| compound | symmetry | case | functional | result | experimental value |
|---|---|---|---|---|---|
| CdTiO<sub>3</sub> | Pmc2<sub>1</sub> | substitutional aluminum on the cadmium site (Al<sub>Cd</sub>) (site 1 of 2), site fraction 1/8 | r2SCAN | calculated largest E<sub>g</sub> near the Fermi energy 2.599 eV; calculated E<sub>gap</sub> (HOMO-LUMO) 0.000 eV | undoped CdTiO3 (phase not stated): band gap = 2.8 eV |
| Cu<sub>2</sub>Ga<sub>2</sub>STe<sub>3</sub> | C2 | substitutional lead on the copper site (Pb<sub>Cu</sub>), site fraction 1/8 | r2SCAN | calculated largest E<sub>g</sub> near the Fermi energy 0.524 eV; calculated E<sub>gap</sub> (HOMO-LUMO) 0.000 eV | - |
| FrSbO<sub>3</sub> | P-1 | - | r²SCAN-L | calculated largest E<sub>g</sub> near the Fermi energy 2.691 eV; calculated E<sub>gap</sub> (HOMO-LUMO) 2.691 eV | - |
| Cd3ZnS4 | P-4m2 | Hg substituting for Cd (site 2 of 2), 1 in 12 | HSE12 | calculated largest E<sub>g</sub> near the Fermi energy 2.456 eV; calculated E<sub>gap</sub> (HOMO-LUMO) 2.456 eV | - |
| Mg<sub>2</sub>Cd<sub>3</sub>S<sub>4</sub>Te | I-4m2 | substitutional gold on the cadmium site (Au<sub>Cd</sub>) (next to 4 S), site fraction 1/15 | r2SCAN | calculated largest E<sub>g</sub> near the Fermi energy 1.462 eV; calculated E<sub>gap</sub> (HOMO-LUMO) 0.000 eV | - |
| SnZrCl6 | R-3 | - | HSE06 | calculated largest E<sub>g</sub> near the Fermi energy 3.160 eV; calculated E<sub>gap</sub> (HOMO-LUMO) 3.160 eV | - |
| Ga2Se2Te | I41md | Hg substituting for Ga, 1 in 16 | HLE17 | calculated largest E<sub>g</sub> near the Fermi energy 2.027 eV; calculated E<sub>gap</sub> (HOMO-LUMO) 0.000 eV | - |
| MgZnMo<sub>2</sub>O<sub>8</sub> | P2 | substitutional vanadium on the molybdenum site (site 1 of 2), site fraction 1/4 | HSE03 | calculated largest E<sub>g</sub> near the Fermi energy 2.651 eV; net spin magnetisation per cell 1 μ_B; maximum spin magnetic moment on a single atom 0.326 μ_B | - |